Simulation summary

Within DFT (r2SCAN), tetragonal Ru4IrCoSi2 [#115] is found to have a ρ of 11.10 g/cc, a nearest-neighbor distance averaged over all atoms of 2.490 Å, an a of 4.398 Å, a unit-cell edge length c of 5.502 Å and a mean first-shell distance ⟨R⟩ for the Ru site of 2.747 Å.
Within DFT (PBEsol), monoclinic RuPt5 [#12] (at a pressure of 16 GPa) is found to have a density of states within about 0.2 eV of the Fermi energy of 1.339 states/eV per atom, a modulus of rigidity (Hill average) of 131.6 GPa, a Young's modulus (Voigt–Reuss–Hill average) of 353.8 GPa, a Poisson's ratio (Voigt–Reuss–Hill average) of 0.345, a longitudinal wave speed cL in a polycrystal of 5.118 km s⁻¹ and a S-wave velocity of the polycrystalline material of 2.491 km s⁻¹.
Within mBEEF, cubic Au7Pb [#225] is found to have a cell volume per atom of 18 Å^3/atom.
hexagonal Ru2B3 [#194] was studied in PBEsol+DMFT, where its largest paramagnetic-state d-shell local moment at long times equals 0.047 Bohr magnetons, its maximum instantaneous local moment of a d shell equals 1.512 Bohr magnetons and its quasi-particle mass in units of the bare band mass equals 1.118.